First-principles data

- Y2IrCo in P4/mmm: PET-OMat-S (machine-learned potential) lowest optical phonon at the zone centre (negative if imaginary) 92.29 cm⁻¹